Calculated properties

DD-r2SCANH run on K2AlGaS4 (C2), on the lattice of Rb2AlGaS4 finished: computed bandgap = 5.28 eV
PBEsol+D3(BJ) run on Bi5Ga (C2/c), at 6 GPa finished: density of states within about 0.4 eV of the Fermi energy = 0.507 states/eV per atom
PBEsol run on SrPdBr6 (R-3) finished: bulk elastic modulus = 27 GPa
PBEsol run on BiAc2Li4K2Sb3 (Cm) finished: formation enthalpy = -0.78 eV per atom